crystal, system, theory, remark, minimum O–Ru bond length [Å], max. O-Ru bond distance [Å], oxygen–gallium bond distance to the adsorbate [Å]
Ru(0001) slab with an ordered (2×2) overlayer of O adatoms in threefold hcp positions (¼ monolayer), "surface O atom (bonded to 3 Ru, and to Ga of the adsorbate; level with the adsorbate-free surface's top heavy atom) beside intact adsorbed GaMe3, adsorbate coverage of 0.99 per nm²", r2SCAN+rVV10, "at best metastable, as a reacted form is lower", 2.04, 2.05, 2.12